Computed values

compound  symmetry  measured  functional  remark  result
MgFeO(BO3)  Pnma, #62  -  r2SCAN+U shifted to the HSE06 gap  -  refractive index at long wavelengths 1.88; electronic permittivity 3.55; refractive index at 589 nm 1.94; birefringence at long wavelengths 0.028; birefringence at 589 nm 0.040; Abbe number 19
Cu4O3  I4_1/amd, #141  -  r2SCAN meta-GGA  -  mean electron mass 3.20 electron masses
Cu10Hg3Zn2Sn5S20  C2  -  r2SCAN meta-GGA  -  elastic constant (C46) -1.9 GPa
SrCaCuSb2  Cmc2_1, #36  -  r2SCAN+rVV10  metallic, and in good metals electrons carry most of the heat  bulk over shear modulus 1.96; longitudinal sound speed 3.77 km/s; transverse sound speed 2.08 km/s; mean sound speed 2.32 km/s; Debye temperature 227 K; minimum lattice thermal conductivity 0.48 W/(m K)
C9H10NO12Tb  P-1, #2  -  r2SCAN+rVV10  -  elastic constant (C24) 3.1 GPa; elastic constant (C25) 0.9 GPa; elastic constant (C26) 1.4 GPa; elastic constant (C34) 7.8 GPa; elastic constant (C35) 1.8 GPa; elastic constant (C36) 5.1 GPa
C14H18Br4GeN2  C2/m, #12  -  r2SCAN+rVV10  -  mean electron mass 1.40 electron masses
K2Cr2O7 (potassium dichromate(VI))  C2/c, #15  K2Cr2O7 (P-1): refractive index 1.738 (at 589 nm, biaxial crystal)  r2SCAN shifted to the HSE06 gap  -  refractive index at 589 nm (at 33° from a) 1.93; refractive index at 589 nm (along b) 1.98; refractive index at 589 nm (at 31° from c) 2.02
ordered Mg1.5Zn0.5In  Ibam, #72  -  r2SCAN meta-GGA  -  computed band gap 0.00 eV
NaAgGaCl5  C2/c, #15  -  r2SCAN+SOC  -  valence spin splitting 0.00 meV; valence spin splitting coefficient α 0.00 eV Å; conduction spin splitting 0.00 meV; conduction spin splitting coefficient α 0.00 eV Å
Tl3Br2Cl  Immm  -  r2SCAN+rVV10  -  electron mass (along a) 0.33 m_e; electron mass (along c) 0.33 m_e; electron mass (along b) 0.35 m_e
La3RhPt2In3  P-62m  -  r2SCAN meta-GGA  -  energy of formation -1.02 eV per atom
Rh3PdB2  Pm, #6  -  r2SCAN meta-GGA  metallic, and in good metals electrons carry most of the heat  bulk over shear modulus 4.43; longitudinal sound speed 5.51 km/s; transverse sound speed 2.30 km/s; mean sound speed 2.60 km/s; Debye temperature 337 K; minimum lattice thermal conductivity 1.1 W/(m K)
Na2InCrO4  P2/m, #10  -  r2SCAN+U shifted to the HSE06 gap  -  refractive index at 589 nm (perpendicular to the ab plane) 1.85; refractive index at 589 nm (along a) 1.98; refractive index at 589 nm (along b) 1.98
Bi4Ti3O12 (BIT)  C2/m, #12  -  r2SCAN meta-GGA  -  hole mass (along b) 1.0 m_e; hole mass (along a) 1.1 m_e
Ca2CoPtO6  P-1, #2  -  r2SCAN+U  -  elastic constant (C44) 37.0 GPa; elastic constant (C55) 72.3 GPa; elastic constant (C66) 63.9 GPa; elastic constant (C14) -8.4 GPa; elastic constant (C15) 12.6 GPa; elastic constant (C16) 13.1 GPa
Na2SnSe3  C2/m, #12  -  r2SCAN+rVV10  -  computed least direct gap 1.37 eV; computed band gap with spin-orbit coupling 1.21 eV
Mg8PdAg2  C2/m, #12  -  r2SCAN meta-GGA  -  mean Bader basin volume (Mg) 8.2 Å³; mean Bader basin volume (Pd) 54.0 Å³; mean Bader basin volume (Ag) 48.5 Å³
MgRhF6  R-3, #148  -  r2SCAN meta-GGA  -  electron density of states mass 4.0 m_e; effective density of conduction states at 300 K 2e+20 per cm³; distance to the next conduction band of its spin 2.61 eV; distance to the conduction bottom of the other spin 2.26 eV; hole mass 11 m_e; hole density of states mass 16 m_e
CuOsCl6  C2/m, #12  -  r2SCAN+rVV10  -  mean electron mass 3.00 electron masses
HgInSeI  P3m1  -  r2SCAN+rVV10  -  band centre from the valence band top (filled shells, Se 4p) -2.66 eV; electrons per atom (filled shells, I 5p) 5.5; band centre from the valence band top (filled shells, I 5p) -2.06 eV
Rh2TiIn  Fm-3m, #225  -  r2SCAN meta-GGA  -  permittivity at 633 nm (ε1) 10; permittivity at 633 nm (ε2) 19
Yb2AlSbO6  I4/m, #87  -  r2SCAN meta-GGA  -  site moments (Yb) 0.10 μB
CaCu2F6  I4/mmm, #139  -  r2SCAN+U  -  electrons per atom (filled shells, Cu 3d) 9.1; band centre from the valence band top (filled shells, Cu 3d) -2.96 eV; electrons per atom (filled shells, F 2p) 5.7; band centre from the valence band top (filled shells, F 2p) -2.83 eV
CoSnF4  P-1, #2  -  r2SCAN+U  -  mean Bader basin volume (Co) 9.3 Å³; mean Bader basin volume (Sn) 20.3 Å³; mean Bader basin volume (F) 13.3 Å³